First-principles data

Calculations on the reaction CH3CH(CH3)OH* → CH3CH(CH2)OH* + H* on Rh(111) precovered with 1.9 (MeCp) per nm² (1.57 nm² cell) with rev-vdW-DF2 (remark: this method missed its lab check on clean surfaces' barriers) yield an activation barrier relative to the adsorbed reactant of 0.73 eV.